Relaxed structures from a DFT study of interstitial O near the interface of amorphous HfO2 on amorphous In2O3

They can include metastable forms and reference structures, such as a clean host or a free molecule. Learned potentials proposed many of the starting structures, and made any amorphous part.

A periodic cell (Hf40In52O159), relaxed in HSE06:
251
Lattice="11 0 0 0 11 0 0 0 26.2338" pbc="T T T"
O 10.87 9.505 0.012
Hf 7.713 8.132 0.227
Hf 5.559 5.51 0.295
O 9.512 7.196 0.321
O 5.779 9.489 0.302
O 10.944 4.542 0.377
In 1.771 5.649 0.525
O 3.853 6.45 0.501
O 1.01 0.857 0.581
In 9.802 0.229 0.669
O 7.695 0.88 0.766
O 2.666 3.669 0.984
O 2.727 9.703 1.118
In 4.226 8.303 1.333
In 5.678 0.373 1.405
In 0.702 2.901 1.408
O 3.736 1.302 1.607
O 6.461 7.152 1.577
O 8.629 9.386 1.667
O 9.851 1.978 1.946
In 10.734 8.319 1.873
In 7.884 2.874 2.028
O 1.493 7.184 2.033
O 5.544 4.636 2.082
In 2.067 0.173 2.45
O 6.065 2.046 2.644
In 4.174 3.106 2.67
O 0.908 4.701 2.865
O 0.214 10.119 3.045
O 8.165 4.709 3.138
O 1.279 1.95 3.3
O 4.253 7.555 3.346
In 7.468 9.328 3.329
O 5.594 10.253 3.264
In 6.354 6.051 3.411
In 10.103 5.363 3.571
In 2.357 6.467 3.733
O 10.017 7.444 3.69
In 10.22 1.538 3.996
O 8.188 2.061 4.106
O 3.448 4.567 4.108
O 7.147 7.664 4.394
O 2.64 10.606 4.51
In 6.277 1.02 4.603
O 4.292 2.092 4.641
In 1.563 3.617 4.598
In 4.204 9.113 4.808
O 10.385 3.503 4.874
In 0.756 9.618 5.02
O 7.854 10.517 4.961
O 2.22 8.074 5.202
In 8.081 3.781 5.303
O 6.289 5.134 5.365
O 1.263 5.62 5.484
In 8.897 7.575 5.549
O 10.654 0.483 5.696
O 9.166 5.559 5.659
In 4.714 3.792 5.814
In 3.165 0.933 6.125
O 5.05 10.78 6.136
O 6.62 2.516 6.215
O 1.768 2.561 6.37
O 10.307 8.905 6.418
O 4.586 8.024 6.614
In 8.944 10.561 6.688
In 10.758 4.853 6.813
In 2.576 6.762 6.886
O 7.574 7.923 7.123
O 4.109 5.306 7.163
In 5.945 6.429 7.167
In 0.292 1.621 7.541
O 4.148 2.426 7.462
O 9.787 3.167 7.638
O 1.845 10.941 7.598
In 5.979 1.493 7.91
In 5.65 9.455 7.863
O 1.497 5.017 8.06
O 7.36 10.845 8.082
O 10.081 0.124 8.401
O 9.811 6.027 8.446
O 1.492 7.707 8.356
In 0.396 9.423 8.547
In 2.914 3.659 8.597
O 7.182 5.229 8.575
O 4.665 0.02 8.979
In 8.181 7.277 9.035
O 5.939 7.773 9.07
O 1.476 2.176 9.344
In 8.998 4.043 9.371
In 0.617 6.168 9.522
In 2.671 0.394 9.59
O 9.594 8.858 9.632
O 6.423 2.377 9.698
In 8.577 10.873 10.048
O 4.057 4.432 10.061
In 6.065 4.424 10.16
O 1.446 9.932 10.36
O 10.711 4.503 10.462
O 9.348 1.858 10.593
O 6.587 10.065 10.842
In 5.493 0.894 10.929
In 0.313 2.622 11.13
O 7.949 7.347 11.132
In 5.696 8.029 11.149
O 7.926 4.312 11.23
O 3.615 7.436 11.238
O 3.53 1.268 11.298
O 0.588 7.068 11.351
O 5.807 5.909 11.676
In 9.766 8.244 11.706
O 1.983 4.298 11.838
In 2.028 8.589 11.835
In 3.758 5.445 11.96
O 8.962 10.191 12.103
O 6.847 1.228 12.404
In 8.357 2.617 12.403
In 0.294 5.325 12.681
In 7.694 5.897 12.685
O 0.93 1.494 12.801
In 2.877 2.528 12.908
O 10.253 3.583 12.948
O 4.567 3.691 13.091
O 5.873 8.637 13.192
O 0.245 8.98 13.169
In 7.057 10.327 13.172
O 9.588 6.715 13.253
O 3.115 9.042 13.532
In 10.243 10.748 13.648
O 9.259 1.523 14.027
O 7.26 3.472 14.134
O 4.713 0.687 14.161
O 4.064 6.063 14.161
O 1.636 3.794 14.375
O 0.939 6.324 14.438
O 3.372 1.102 14.536
Hf 0.14 2.542 14.638
O 6.849 5.997 14.556
Hf 4.522 8.079 14.72
Hf 5.476 4.297 14.771
In 2.154 10.325 14.787
Hf 10.523 7.717 14.921
O 9.036 9.242 14.86
O 7.065 0.267 15.157
O 0.486 0.453 15.202
Hf 2.482 5.436 15.477
Hf 7.971 2.209 15.598
O 9.705 3.593 15.665
O 1.076 8.713 15.717
O 3.68 3.854 15.937
O 6.131 8.347 15.877
O 3.805 9.757 16.037
Hf 5.01 0.562 16.173
O 5.953 2.576 16.244
O 9.343 6.477 16.198
O 3.316 7.186 16.277
Hf 7.221 6.838 16.418
O 9.182 0.93 16.632
O 0.923 2.384 16.634
Hf 8.254 10.124 16.586
O 5.771 5.367 16.666
Hf 9.429 4.693 17.281
O 1.749 5.046 17.325
O 10.214 9.758 17.285
Hf 2.275 8.517 17.355
O 6.297 10.665 17.444
Hf 0.108 0.688 17.485
O 8.048 3.238 17.484
O 3.698 1.182 17.598
Hf 2.6 3.071 17.607
O 8.009 8.367 17.712
O 1.677 10.418 17.831
Hf 6.257 3.997 17.974
O 0.683 7.468 18.14
O 7.693 5.63 18.225
O 4.426 3.446 18.551
O 10.632 4.425 18.79
Hf 10.023 8.602 18.912
O 8.401 10.415 18.915
O 1.521 1.62 18.996
O 10.098 1.53 19.106
Hf 6.562 9.669 19.133
O 3.233 9 19.168
Hf 2.969 0.139 19.335
Hf 1.228 5.791 19.332
O 5.882 7.813 19.366
O 2.144 3.861 19.601
O 3.162 6.229 19.582
O 4.995 10.744 19.888
O 9.043 7.186 19.954
Hf 0.262 2.902 20.136
O 6.17 4.451 20.071
Hf 7.167 6.376 20.21
O 10.516 9.919 20.324
Hf 8.937 0.596 20.478
Hf 4.107 3.66 20.504
Hf 4.035 7.643 20.497
O 0.479 7.445 20.607
O 7.218 1.791 20.655
O 3.698 1.694 20.791
O 7.136 10.219 21.117
O 0.313 4.905 21.165
O 1.981 10.707 21.215
O 8.442 5.122 21.324
O 9.605 2.472 21.387
Hf 5.626 0.772 21.538
O 5.489 6.633 21.499
Hf 9.915 6.524 21.842
Hf 0.874 9.08 21.754
Hf 7.456 3.487 21.865
O 1.115 2.449 21.99
O 3.207 4.696 21.973
O 7.803 7.575 22.042
O 2.799 8.041 22.039
O 5.382 2.858 22.157
O 9.303 0.107 22.426
O 10.02 8.502 22.662
O 4.278 10.926 22.75
Hf 2.491 1.051 22.798
Hf 8.034 9.537 22.905
Hf 1.336 4.433 22.989
O 6.462 4.781 23.218
O 0.702 6.462 23.151
Hf 10.243 1.755 23.307
Hf 6.449 6.806 23.372
O 6.79 0.31 23.58
O 8.226 2.789 23.562
Hf 4.441 4.374 23.608
O 6.146 8.829 23.672
O 0.834 0.565 23.813
O 3.01 2.802 23.81
O 1.161 9.013 23.838
O 9.293 6.242 23.933
O 10.789 3.622 23.988
O 4.544 6.417 23.975
Hf 2.609 7.292 24.012
O 2.492 5.205 24.495
Hf 5.02 10.305 24.562
Hf 10.462 7.857 24.699
O 8.575 8.99 24.815
O 3.14 0.438 24.876
O 3.499 8.911 24.943
O 9.372 1.121 25.062
Hf 7.431 1.735 25.115
In 9.392 4.646 25.262
O 6.9 6.558 25.394
O 4.963 3.881 25.512
Hf 1.756 10.122 25.538
O 5.468 1.135 25.609
O 1.243 7.313 25.595
In 3.532 2.254 25.872
O 7.832 3.586 26.206

A periodic cell (Hf40In52O159, charge -1, net moment 1 μB), relaxed in HSE06:
251
Lattice="11 0 0 0 11 0 0 0 26.2338" pbc="T T T"
O 10.882 9.492 0.034
Hf 7.724 8.112 0.237
Hf 5.559 5.51 0.339
O 9.523 7.165 0.303
O 5.791 9.456 0.296
O 10.991 4.536 0.412
O 3.861 6.455 0.538
In 9.836 0.229 0.618
O 1.056 0.847 0.572
In 1.786 5.674 0.584
O 7.744 0.841 0.732
O 2.718 3.667 0.996
O 2.741 9.699 1.105
In 5.739 0.347 1.394
In 0.769 2.891 1.42
In 4.237 8.31 1.375
O 3.792 1.281 1.608
O 6.515 7.127 1.63
O 8.652 9.327 1.695
O 9.915 1.948 1.902
In 10.727 8.324 1.911
In 7.96 2.845 2.03
O 5.576 4.619 2.116
O 1.497 7.222 2.08
In 2.118 0.157 2.45
O 6.127 2.029 2.617
In 4.207 3.08 2.694
O 1.024 4.745 2.901
O 8.302 4.701 3.001
O 0.228 10.156 3.096
O 5.666 10.22 3.248
O 1.37 1.949 3.292
In 6.593 5.908 3.427
O 4.2 7.598 3.357
In 7.494 9.212 3.362
In 10.178 5.319 3.618
O 10.051 7.418 3.737
In 2.366 6.457 3.789
In 10.3 1.424 3.928
O 8.269 2.002 4.088
O 3.494 4.529 4.169
O 7.207 7.565 4.467
O 2.692 10.572 4.506
In 6.361 0.972 4.551
O 4.372 2.04 4.635
O 10.444 3.41 4.748
In 1.582 3.611 4.661
In 4.234 9.072 4.849
O 7.921 10.447 4.953
In 0.823 9.598 5.064
O 2.252 8.04 5.298
O 6.435 5.026 5.398
In 8.344 3.565 5.523
O 1.282 5.581 5.578
In 8.983 7.5 5.632
O 10.723 0.461 5.697
O 9.263 5.473 5.683
In 4.813 3.754 5.795
In 3.23 0.896 6.118
O 5.119 10.726 6.132
O 6.711 2.409 6.187
O 1.834 2.537 6.416
O 10.38 8.873 6.455
O 4.669 7.952 6.616
In 9.025 10.525 6.67
In 10.781 4.946 7.05
In 2.628 6.72 6.992
In 6.047 6.358 7.131
O 4.203 5.238 7.217
O 7.63 7.858 7.181
O 4.241 2.381 7.429
O 9.667 3.102 7.42
In 0.367 1.559 7.542
O 1.927 10.895 7.579
In 6.027 1.366 7.811
In 5.762 9.35 7.854
O 7.437 10.769 8.049
O 1.601 5.006 8.149
O 10.17 0.064 8.394
O 10.088 6.419 8.367
In 2.995 3.597 8.551
O 7.286 5.161 8.586
O 1.674 7.659 8.553
In 0.387 9.244 8.621
O 4.744 10.964 8.931
In 8.28 7.164 9.104
O 5.967 7.684 9.095
In 8.736 3.483 9.336
O 1.569 2.127 9.351
O 6.651 2.394 9.523
In 2.712 0.297 9.571
O 9.579 8.853 9.731
In 0.727 6.03 9.751
O 10.52 4.277 9.95
In 8.664 10.781 10.019
In 6.054 4.472 10.15
O 4.071 4.133 10.197
O 1.443 9.917 10.406
O 9.332 1.772 10.58
In 5.665 0.856 10.764
O 6.697 10.049 10.792
In 0.476 2.887 11.111
In 5.658 8.003 11.139
O 7.9 7.301 11.188
O 3.561 7.407 11.237
O 3.707 1.054 11.269
O 7.845 4.247 11.27
O 1.673 4.792 11.52
O 0.417 7.144 11.462
O 5.727 5.892 11.671
In 9.649 8.25 11.871
In 1.978 8.556 11.892
In 3.665 5.399 11.977
O 8.969 10.274 12.121
In 8.387 2.565 12.364
O 6.723 1.298 12.461
O 1.196 1.759 12.751
O 10.258 3.649 12.837
In 7.589 5.845 12.755
In 3.248 2.142 12.969
In 0.208 5.503 12.985
O 5.778 8.766 13.116
O 4.487 3.718 13.163
In 7.073 10.352 13.179
O 0.157 9.001 13.317
O 9.425 6.71 13.42
O 3.116 8.971 13.572
In 10.14 10.76 13.758
O 9.255 1.617 14.033
O 7.205 3.626 14.027
O 3.874 6.062 14.133
O 1.481 4.104 14.291
Hf 0.216 2.617 14.54
O 6.38 6.294 14.467
O 3.704 0.94 14.567
O 0.765 6.511 14.746
Hf 4.616 8.009 14.7
O 8.783 9.332 14.686
In 2.275 10.386 14.775
Hf 5.371 4.438 14.904
O 6.892 0.366 15.132
O 0.537 0.522 15.09
Hf 10.448 7.982 15.216
Hf 2.388 5.539 15.537
Hf 7.977 2.32 15.704
O 9.797 3.493 15.745
O 6.26 8.474 15.818
O 1.169 8.89 15.757
O 3.578 3.884 15.918
O 7.492 4.536 15.905
O 3.865 9.757 16.094
Hf 4.939 0.607 16.195
O 5.891 2.603 16.235
O 9.269 6.567 16.328
O 3.321 7.234 16.288
Hf 7.136 6.772 16.43
O 1.021 2.376 16.543
Hf 8.027 10.054 16.505
O 9.131 0.815 16.557
O 5.487 5.54 16.821
O 10.01 9.368 16.925
Hf 9.307 4.678 17.263
Hf 0.11 0.78 17.386
O 1.748 5.062 17.391
Hf 2.3 8.565 17.374
O 6.247 10.72 17.494
O 3.676 1.167 17.633
Hf 2.601 3.136 17.644
O 8.073 3.069 17.744
O 7.793 8.345 17.781
Hf 6.262 4.019 17.917
O 1.508 10.432 17.912
O 0.675 7.511 18.127
O 7.613 5.626 18.267
O 4.436 3.435 18.55
O 10.597 4.434 18.765
Hf 9.906 8.595 18.815
O 8.466 10.362 18.825
O 1.518 1.702 18.941
O 10.129 1.498 19.051
Hf 6.564 9.661 19.138
O 3.187 9.059 19.203
Hf 1.189 5.822 19.335
Hf 2.929 0.171 19.369
O 5.825 7.844 19.431
O 2.145 3.901 19.639
O 3.119 6.29 19.581
O 9.039 7.176 19.925
O 4.971 10.73 19.92
Hf 0.241 2.932 20.107
O 6.148 4.442 20.082
Hf 7.13 6.374 20.214
O 10.479 9.867 20.264
Hf 8.956 0.571 20.427
Hf 4.114 3.664 20.509
Hf 4.009 7.67 20.517
O 0.484 7.412 20.643
O 7.223 1.759 20.654
O 3.673 1.697 20.799
O 7.185 10.209 21.074
O 0.279 4.897 21.176
O 1.923 10.739 21.217
O 9.608 2.45 21.332
O 8.422 5.123 21.313
Hf 5.633 0.76 21.54
O 5.457 6.624 21.52
Hf 0.836 9.081 21.731
Hf 7.435 3.478 21.829
Hf 9.9 6.514 21.836
O 1.1 2.458 21.99
O 3.208 4.695 21.983
O 7.795 7.567 22.032
O 2.772 8.065 22.057
O 5.377 2.839 22.152
O 9.334 0.09 22.38
O 10.009 8.492 22.655
O 4.266 10.919 22.747
Hf 2.49 1.062 22.803
Hf 8.046 9.53 22.892
Hf 1.329 4.433 22.992
O 6.453 4.769 23.213
O 0.681 6.448 23.179
Hf 10.248 1.76 23.264
Hf 6.447 6.794 23.375
O 6.793 0.293 23.54
O 8.226 2.75 23.505
Hf 4.434 4.383 23.623
O 6.151 8.824 23.652
O 0.841 0.577 23.822
O 3.017 2.802 23.823
O 1.134 9.012 23.84
O 9.273 6.236 23.933
O 10.78 3.619 23.994
O 4.54 6.425 23.987
Hf 2.599 7.291 24.013
O 2.495 5.203 24.495
Hf 5.024 10.292 24.549
Hf 10.466 7.843 24.699
O 8.578 8.981 24.813
O 3.157 0.438 24.88
O 3.496 8.915 24.925
O 9.384 1.097 25.011
Hf 7.458 1.732 25.09
In 9.434 4.67 25.301
O 6.878 6.555 25.412
O 4.985 3.889 25.527
Hf 1.765 10.122 25.53
O 5.503 1.116 25.596
O 1.252 7.31 25.608
In 3.57 2.243 25.883
O 7.89 3.545 26.183

A periodic cell (Hf40In52O159, charge -2), relaxed in HSE06:
251
Lattice="11 0 0 0 11 0 0 0 26.2338" pbc="T T T"
O 10.909 9.524 0.06
Hf 7.737 8.179 0.245
Hf 5.463 5.607 0.281
O 9.529 7.218 0.327
O 5.824 9.527 0.266
O 10.996 4.561 0.394
In 9.854 0.265 0.602
O 1.081 0.875 0.578
O 3.797 6.565 0.61
O 7.76 0.875 0.72
In 1.743 5.739 0.708
O 2.722 3.718 0.996
O 2.791 9.723 1.127
In 5.754 0.417 1.369
In 0.776 2.921 1.419
In 4.342 8.391 1.486
O 3.801 1.332 1.592
O 6.45 7.279 1.663
O 8.672 9.374 1.709
O 9.928 1.974 1.891
In 7.98 2.896 2.008
In 10.708 8.391 1.965
O 5.56 4.718 2.06
O 1.462 7.287 2.183
In 2.145 0.186 2.46
O 6.13 2.112 2.591
In 4.205 3.172 2.65
O 1.005 4.763 2.859
O 8.3 4.76 2.973
O 0.25 10.193 3.146
O 5.685 10.256 3.178
O 1.373 1.973 3.296
In 6.589 5.966 3.404
In 7.491 9.228 3.365
O 4.224 7.681 3.462
In 10.18 5.346 3.628
O 10.002 7.433 3.75
In 10.302 1.435 3.917
In 2.401 6.543 3.857
O 8.276 2.042 4.056
O 3.473 4.637 4.144
In 6.353 1.028 4.498
O 7.205 7.598 4.503
O 2.721 10.586 4.492
O 4.305 2.164 4.561
In 1.591 3.653 4.638
O 10.449 3.435 4.728
O 7.957 10.497 4.903
In 4.301 9.144 4.974
In 0.883 9.653 5.134
O 6.428 5.079 5.361
O 2.308 8.077 5.414
In 8.335 3.579 5.516
O 1.239 5.611 5.57
O 10.718 0.474 5.693
O 9.259 5.466 5.714
In 8.988 7.495 5.657
In 4.808 3.816 5.766
O 5.143 10.93 6
In 3.226 0.975 6.053
O 6.68 2.47 6.137
O 1.798 2.58 6.418
O 10.406 8.859 6.462
In 9.036 10.513 6.635
O 4.818 8.127 6.732
In 2.583 6.688 7.036
In 10.775 4.874 7.065
In 6.051 6.39 7.098
O 4.2 5.314 7.153
O 7.693 7.831 7.266
O 4.241 2.428 7.377
O 9.66 3.017 7.38
In 0.363 1.504 7.534
O 1.936 10.899 7.472
In 5.985 1.305 7.691
O 7.466 10.79 7.972
O 1.609 4.968 8.138
In 5.936 9.256 8.184
O 10.152 6.395 8.372
O 10.191 10.968 8.399
In 2.939 3.505 8.54
O 7.334 5.013 8.515
O 1.698 7.61 8.632
In 0.303 9.098 8.64
O 4.683 10.921 8.816
In 8.304 6.968 9.132
O 5.965 7.359 9.115
O 1.549 2.04 9.349
In 8.712 3.33 9.302
In 2.669 0.191 9.502
O 6.612 2.261 9.469
O 10.521 4.16 9.844
In 0.739 5.933 9.789
O 9.544 8.744 9.768
In 8.665 10.683 10.002
O 4.059 4.05 10.149
In 6.05 4.375 10.069
O 6.639 9.79 10.327
O 1.416 9.831 10.393
O 9.312 1.653 10.596
In 5.656 0.642 10.653
In 0.418 2.824 11.116
In 5.708 7.787 11.141
O 3.706 0.876 11.218
O 7.845 4.107 11.174
O 7.907 7.106 11.203
O 3.578 7.301 11.305
O 1.639 4.719 11.487
O 0.407 7.077 11.489
O 5.731 5.705 11.684
In 3.651 5.252 11.947
In 9.601 8.139 11.902
In 1.983 8.486 11.889
O 8.851 10.138 12.127
O 6.711 1.006 12.341
In 8.256 2.446 12.358
O 1.202 1.725 12.742
O 10.225 3.604 12.801
In 7.617 5.596 12.788
In 3.281 1.989 12.897
In 0.188 5.454 13.022
O 5.787 8.723 13.014
O 4.443 3.604 13.15
O 0.114 8.956 13.32
O 9.392 6.624 13.449
In 7.078 10.246 13.391
O 3.115 8.924 13.583
In 10.134 10.734 13.697
O 7.191 3.526 13.907
O 9.248 1.577 14.006
O 3.858 5.934 14.085
O 1.426 4.111 14.294
O 6.351 6.248 14.416
O 3.751 0.863 14.541
Hf 0.194 2.591 14.529
Hf 4.639 7.82 14.552
O 8.761 9.357 14.746
O 0.757 6.518 14.764
In 2.283 10.355 14.786
Hf 5.392 4.359 14.867
O 0.536 0.496 15.057
O 6.88 0.395 15.175
Hf 10.452 7.981 15.255
Hf 2.387 5.519 15.532
Hf 7.965 2.451 15.65
O 9.788 3.554 15.703
O 6.112 8.425 15.748
O 1.15 8.898 15.782
O 3.552 3.843 15.9
O 7.487 4.638 16.074
Hf 4.917 0.616 16.234
O 5.889 2.653 16.206
O 3.303 7.273 16.17
O 3.738 9.886 16.296
O 9.265 6.627 16.368
Hf 7.085 6.787 16.432
O 1.009 2.37 16.531
O 9.149 0.903 16.551
Hf 8.075 10.167 16.572
O 5.418 5.577 16.786
O 10.033 9.453 16.985
Hf 9.269 4.72 17.25
Hf 0.102 0.777 17.391
O 1.773 5.088 17.398
Hf 2.362 8.605 17.359
O 6.246 10.749 17.512
Hf 2.609 3.141 17.643
O 3.687 1.239 17.676
O 7.726 8.407 17.73
O 8.075 3.089 17.772
Hf 6.287 4.098 17.894
O 1.485 10.425 17.973
O 0.689 7.527 18.131
O 7.574 5.721 18.333
O 4.441 3.517 18.537
O 10.596 4.464 18.765
O 8.466 10.392 18.837
O 1.515 1.718 18.942
Hf 9.986 8.62 18.859
O 10.134 1.51 19.055
Hf 6.569 9.665 19.141
O 3.185 9.058 19.236
Hf 1.195 5.844 19.324
Hf 2.923 0.183 19.375
O 5.816 7.861 19.478
O 2.144 3.917 19.641
O 3.128 6.297 19.609
O 9.026 7.248 19.944
O 4.971 10.745 19.918
Hf 0.24 2.963 20.09
O 6.15 4.477 20.125
Hf 7.125 6.407 20.255
O 10.495 9.908 20.3
Hf 8.955 0.603 20.43
Hf 4.122 3.694 20.494
O 0.476 7.466 20.64
Hf 4.004 7.684 20.554
O 7.226 1.781 20.659
O 3.683 1.722 20.794
O 7.186 10.226 21.08
O 0.291 4.947 21.175
O 1.943 10.755 21.231
O 9.612 2.485 21.323
O 8.441 5.158 21.33
Hf 5.63 0.784 21.529
O 5.45 6.666 21.597
Hf 7.438 3.507 21.819
Hf 9.904 6.558 21.845
Hf 0.852 9.108 21.769
O 1.108 2.49 21.984
O 3.229 4.728 21.978
O 7.811 7.599 22.059
O 2.77 8.067 22.103
O 5.384 2.862 22.161
O 9.331 0.129 22.384
O 10.02 8.534 22.68
O 4.277 10.947 22.748
Hf 2.501 1.092 22.803
Hf 8.051 9.567 22.899
Hf 1.338 4.473 22.978
Hf 10.264 1.794 23.248
O 6.476 4.791 23.228
O 0.665 6.481 23.202
Hf 6.495 6.811 23.421
O 6.806 0.309 23.543
O 8.239 2.773 23.492
Hf 4.447 4.406 23.614
O 6.169 8.841 23.675
O 0.849 0.598 23.801
O 3.031 2.827 23.823
O 9.247 6.281 23.947
O 1.146 9.026 23.882
O 10.788 3.655 23.978
O 4.602 6.428 24.132
Hf 2.615 7.306 24.067
O 2.519 5.232 24.458
Hf 5.041 10.321 24.554
Hf 10.474 7.873 24.725
O 8.596 9.031 24.83
O 3.164 0.465 24.884
O 3.514 8.948 24.926
O 9.408 1.126 25
Hf 7.478 1.759 25.076
In 9.442 4.693 25.284
O 4.971 3.932 25.535
O 6.912 6.586 25.468
O 5.512 1.173 25.574
O 1.255 7.314 25.643
Hf 1.802 10.138 25.561
In 3.57 2.279 25.877
O 7.927 3.549 26.162

A periodic cell (Hf40In52O159, charge -1, net moment 1 μB), relaxed in HSE06:
251
Lattice="11 0 0 0 11 0 0 0 26.2338" pbc="T T T"
O 10.893 9.518 0.05
Hf 7.726 8.168 0.246
Hf 5.506 5.574 0.323
O 9.52 7.202 0.318
O 5.811 9.51 0.277
O 0.003 4.561 0.393
In 9.843 0.259 0.62
O 1.067 0.865 0.582
O 3.831 6.535 0.591
O 7.747 0.875 0.734
In 1.766 5.725 0.657
O 2.722 3.708 1
O 2.783 9.712 1.123
In 5.741 0.399 1.387
In 0.77 2.92 1.426
In 4.324 8.368 1.473
O 3.791 1.319 1.602
O 6.472 7.233 1.659
O 8.665 9.365 1.703
O 9.919 1.977 1.902
In 10.713 8.365 1.949
In 7.966 2.887 2.028
O 5.573 4.687 2.096
O 1.473 7.257 2.15
In 2.135 0.174 2.462
O 6.121 2.088 2.609
In 4.201 3.147 2.667
O 0.999 4.743 2.868
O 8.295 4.745 3.002
O 0.249 10.166 3.119
O 5.679 10.239 3.196
O 1.363 1.961 3.298
In 6.585 5.959 3.428
O 4.231 7.656 3.449
In 7.497 9.227 3.367
In 10.18 5.343 3.631
In 2.398 6.519 3.834
O 10.011 7.434 3.751
In 10.297 1.453 3.931
O 8.268 2.037 4.073
O 3.479 4.616 4.149
In 6.342 1.01 4.518
O 7.199 7.601 4.506
O 2.711 10.572 4.495
O 4.306 2.139 4.581
In 1.597 3.639 4.636
O 10.45 3.439 4.764
O 7.942 10.491 4.917
In 4.293 9.123 4.966
In 0.863 9.626 5.098
O 6.418 5.066 5.382
O 2.3 8.064 5.384
In 8.311 3.587 5.511
O 1.248 5.606 5.556
O 10.717 0.459 5.683
O 9.24 5.471 5.7
In 8.979 7.497 5.66
In 4.801 3.791 5.782
O 5.133 10.897 6.027
In 3.217 0.947 6.062
O 6.675 2.454 6.156
O 1.805 2.557 6.404
O 10.397 8.861 6.459
In 9.026 10.519 6.638
O 4.777 8.09 6.744
In 10.776 4.863 7.014
In 2.593 6.691 7.016
In 6.035 6.372 7.117
O 4.191 5.284 7.175
O 7.665 7.826 7.261
O 4.229 2.402 7.403
O 9.661 3.019 7.388
In 0.36 1.512 7.519
O 1.914 10.881 7.498
In 5.982 1.295 7.713
O 7.452 10.764 8
O 1.598 4.951 8.113
In 5.906 9.237 8.188
O 10.131 6.364 8.339
O 10.173 10.995 8.389
O 7.336 5.008 8.531
In 2.96 3.53 8.555
O 1.686 7.61 8.602
In 0.339 9.147 8.592
O 4.683 10.907 8.841
In 8.303 6.971 9.111
O 5.972 7.356 9.146
O 1.547 2.06 9.34
In 8.72 3.341 9.293
In 2.671 0.224 9.505
O 6.619 2.258 9.491
In 0.729 5.934 9.733
O 9.557 8.759 9.724
O 10.504 4.179 9.897
In 8.649 10.682 9.987
In 6.065 4.39 10.091
O 4.079 4.09 10.161
O 6.622 9.777 10.385
O 1.411 9.857 10.368
O 9.316 1.646 10.595
In 5.646 0.644 10.668
In 0.408 2.788 11.096
O 3.7 0.931 11.22
O 7.857 4.104 11.194
O 7.947 7.108 11.2
In 5.723 7.806 11.192
O 3.596 7.328 11.303
O 0.444 7.071 11.432
O 1.69 4.697 11.457
O 5.767 5.723 11.731
In 9.653 8.157 11.813
In 1.989 8.51 11.838
In 3.678 5.307 11.948
O 8.833 10.119 12.139
In 8.253 2.418 12.338
O 6.699 0.993 12.36
O 1.182 1.701 12.734
In 7.708 5.604 12.748
O 10.233 3.607 12.806
In 3.247 2.031 12.898
In 0.271 5.407 12.923
O 5.765 8.683 13.119
O 4.404 3.66 13.164
O 0.129 8.968 13.233
O 9.506 6.655 13.412
In 7.069 10.219 13.383
O 3.046 9.021 13.547
In 10.125 10.717 13.696
O 7.168 3.448 13.919
O 9.253 1.572 13.986
O 4.012 6.045 14.183
O 1.494 4.068 14.274
Hf 0.21 2.588 14.526
O 6.707 6.036 14.53
O 3.704 0.922 14.566
O 0.9 6.507 14.601
Hf 4.471 8.062 14.733
Hf 5.413 4.357 14.825
O 8.848 9.339 14.833
In 2.217 10.407 14.8
Hf 10.489 7.849 15.035
O 0.49 0.502 15.06
O 6.91 0.383 15.162
Hf 2.444 5.482 15.519
Hf 7.972 2.412 15.581
O 9.824 3.575 15.683
O 6.134 8.373 15.795
O 1.054 8.87 15.755
O 3.589 3.845 15.92
O 3.813 9.757 16.077
Hf 4.935 0.653 16.198
O 5.897 2.628 16.214
O 7.573 4.474 16.176
O 9.336 6.604 16.299
O 3.232 7.25 16.265
Hf 7.14 6.814 16.446
O 1.012 2.356 16.522
O 9.123 0.991 16.556
Hf 8.131 10.219 16.613
O 5.479 5.575 16.76
Hf 9.395 4.761 17.224
O 10.128 9.795 17.205
Hf 0.069 0.751 17.426
O 1.715 5.069 17.358
Hf 2.244 8.588 17.376
O 6.211 10.691 17.467
O 3.703 1.212 17.647
Hf 2.574 3.123 17.635
O 8.082 3.16 17.718
O 7.908 8.428 17.721
O 1.617 10.486 17.849
Hf 6.225 4.136 17.929
O 0.639 7.533 18.146
O 7.607 5.73 18.308
O 4.413 3.51 18.537
O 10.59 4.461 18.79
Hf 9.948 8.648 18.868
O 8.358 10.485 18.875
O 1.497 1.698 18.959
O 10.093 1.546 19.068
O 3.174 9.059 19.198
Hf 6.525 9.698 19.152
Hf 2.928 0.183 19.373
Hf 1.185 5.838 19.352
O 5.83 7.858 19.406
O 2.127 3.916 19.628
O 3.115 6.298 19.586
O 4.957 10.757 19.927
O 9.015 7.252 19.968
Hf 0.234 2.954 20.12
O 6.13 4.495 20.09
Hf 7.133 6.422 20.248
O 10.473 9.93 20.294
Hf 8.925 0.627 20.46
Hf 4.102 3.693 20.504
Hf 4.001 7.688 20.522
O 0.471 7.464 20.643
O 7.204 1.811 20.661
O 3.675 1.729 20.794
O 7.145 10.239 21.109
O 0.289 4.943 21.178
O 1.934 10.755 21.219
O 8.428 5.158 21.326
O 9.598 2.494 21.35
O 5.453 6.694 21.549
Hf 5.624 0.795 21.56
Hf 7.429 3.52 21.848
Hf 0.845 9.111 21.766
Hf 9.892 6.56 21.857
O 1.101 2.492 21.992
O 3.209 4.731 21.977
O 7.797 7.602 22.069
O 2.768 8.079 22.066
O 5.369 2.878 22.164
O 9.31 0.135 22.404
O 10.011 8.537 22.676
Hf 2.483 1.091 22.813
O 4.259 10.952 22.754
Hf 8.036 9.57 22.912
Hf 1.327 4.471 22.997
O 6.45 4.812 23.215
O 0.673 6.486 23.19
Hf 10.246 1.796 23.277
Hf 6.454 6.832 23.412
O 8.217 2.787 23.515
O 6.782 0.332 23.55
Hf 4.428 4.413 23.624
O 6.153 8.858 23.678
O 0.83 0.6 23.805
O 3.013 2.832 23.826
O 9.263 6.279 23.949
O 1.143 9.035 23.864
O 10.772 3.66 23.987
O 4.555 6.45 24.046
Hf 2.601 7.316 24.039
O 2.502 5.234 24.482
Hf 5.023 10.327 24.565
Hf 10.467 7.88 24.723
O 8.584 9.029 24.832
O 3.146 0.467 24.888
O 3.503 8.949 24.918
O 9.389 1.136 25.021
Hf 7.458 1.769 25.102
In 9.433 4.708 25.309
O 6.885 6.59 25.447
O 4.973 3.934 25.532
O 5.496 1.168 25.594
O 1.256 7.333 25.632
Hf 1.79 10.13 25.568
In 3.562 2.275 25.886
O 7.901 3.571 26.183
